Computed values

PET-OMat-S (machine-learned potential) gives OsRuAl4 (Pmc21) a volume of 14.2 Å³ per atom. r2SCAN meta-GGA gives S at the O position (site 3 of 4) in monoclinic strontium orthosilicate (1/16 substitution) a ΔE_sub of 3.67 eV. DFT-LDA predicts that Sn at the Al position (site 2 of 3) in La2Au3GaAl4 (P-4m2) (25% Sn substitution) has a density of electronic states g(E) within roughly 0.4 eV on either side of the Fermi level of 0.371 states/eV per atom. DFT-LDA predicts that Al2B4SbPAs4 (Cm) has a volume of 16.4 Å³ per atom.